Calculated properties

We ran PBEsol on cubic intermetallic Cu₄Al in P2₁3 and found that its spectral reflectance at 589 nm is 66.95 %, its real refractive index (589 nm) is 2.294, its 589 nm extinction coefficient is 4.112, its real refractive index (193 nm) is 1.137 and its 193 nm extinction coefficient is 1.741.
We ran r2SCAN on tetragonal La₅As₄Bi in I4/mmm (-3% uniaxial deformation along [110], cell otherwise fixed) and found that its spectral reflectance at 589 nm is 33.30 %, its real refractive index (589 nm) is 3.144, its 589 nm extinction coefficient is 1.297, its real refractive index (193 nm) is 1.719 and its 193 nm extinction coefficient is 2.498.